Simulation summary

r²SCAN+rVV10 run on Na2SnTe2S [Cmc21], (310) surface (remark: perhaps lowered by a distortion) finished: E_surf = 0.23 J m-2
r²SCAN run on Fe5Co3Ni2 [P4/mmm], (001) surface finished: E_surf = 2.39 J m-2
r²SCAN+rVV10 run on Cr6SbSe5 [P-62m], (21-30) surface finished: E_surf = 0.84 J m-2
r²SCAN run on hexagonal MnNiGe [P63/mmc], (0001) surface finished: E_surf = 1.25 J m-2
r²SCAN run on CaLa3NiPd11 (1 0 2) surface [Fmm2], spin-restricted finished: E_surf = 1.16 J m-2
r²SCAN run on Li6Mn2ON2S (1 0 -1) surface [Pc] (remark: may be polar) finished: E_surf = 0.97 J m-2
r²SCAN+rVV10 run on Tl2Cd3Te4 (1 2 3) surface [Ibam] finished: E_surf = 0.33 J m-2
r²SCAN run on Zr6MnRu3Al2O2 [P4mm], (112) surface finished: E_surf = 1.87 J m-2
r²SCAN run on Ba4TiAs4 [P-43n], (210) surface (remark: may be polar) finished: E_surf = 0.67 J m-2
r²SCAN+rVV10 run on Tl4SnS4 (1 0 1) surface [P2/m] finished: E_surf = 0.25 J m-2
r²SCAN run on Cr5B3 (2 1 1) surface [I4/mcm], spin-restricted finished: E_surf = 3.84 J m-2
r²SCAN run on Cs2KScF6 (2 1 0) surface [Fm-3m] finished: E_surf = 0.42 J m-2
r²SCAN run on AlPO4 (2 1 1) surface [I4_1] (remark: may be polar) finished: E_surf = 0.67 J m-2
r²SCAN+rVV10 run on zinc-blende HgSe (2 1 0) surface (remark: perhaps lowered by a distortion) finished: E_surf = 0.34 J m-2
r²SCAN run on Zr2Nb2C3 (2 0 1) surface [C2/m] finished: E_surf = 2.36 J m-2
r²SCAN+rVV10 run on Cu3PSe2S2 (2 1 0) surface [Pmn2_1] finished: E_surf = 0.48 J m-2